Crystal; Space group; System; Method; Remark; Result
m-hafnium dioxide; -; pair made of zirconium on the hafnium site and a vacancy on the oxygen sublattice, 4-coordinate O site, mean O–Hf bond length 2.20 Å, spin-only moments 1 μB (charge +1) and 0 μB (charge 0), charge +1 in a higher-lying local minimum; DD-r2SCAN; "the host also self-traps holes; such values missed their lab check"; spectral width of the emission at T = 0 K (h⁺ capture, initial q = 0) 0.49 eV
beta-trisilicon tetranitride; P6_3/m; osmium on the silicon site, total magnetization (μB): 0 for q = 0, 1 for q = -1; r2SCAN; such values missed their lab check; spectral width of the emission at T = 0 K (h⁺ capture, initial q = -1) 0.51 eV
wurtzite GaN; P63mc; Pt on Ga's site, net spin 3 μB at charge 0 and 2 μB at charge -1; DD-r2SCAN; such values missed their lab check; spectral width of the emission at T = 0 K (h⁺ capture, initial q = -1) 0.35 eV
4H-carborundum; P6_3mc; interstitial rhodium, total magnetization (μB): 1 for q = 0, 0 for q = -1; DD-r2SCAN; such values missed their lab check; free-to-bound emission linewidth at 0 K (electron capture in charge state 0) 0.28 eV
monoclinic zirconium oxide; P2_1/c; molybdenum on the zirconium site, total magnetization (μB): 1 for q = +1, 2 for q = 0; r2SCAN; "the host also self-traps holes; such values missed their lab check"; spectral width of the emission at T = 0 K (h⁺ capture, initial q = 0) 0.51 eV
diamond cubic Si; Fd-3m; Sn on Si's site next to a vacancy of Si, net spin 1 μB at charge +1 and 2 μB at charge 0; HSE06; "it has rearranged away from the named sites; the spin is unsure; such values missed their lab check"; "free-to-bound emission linewidth at 0 K (electron capture in charge state +1) 0.08 eV; spectral width of the emission at T = 0 K (h⁺ capture, initial q = 0) 0.06 eV"
alpha-quartz silicon(IV) oxide; -; osmium on the silicon site, spin state with total moment 0 μB for defect charge 0 and 1 μB for defect charge -1, metastable form of the defect at charge -1; HSE06; "the spin is unsure; a lower electronic state was found; such values missed their lab check"; spectral width of the emission at T = 0 K (h⁺ capture, initial q = -1) 0.60 eV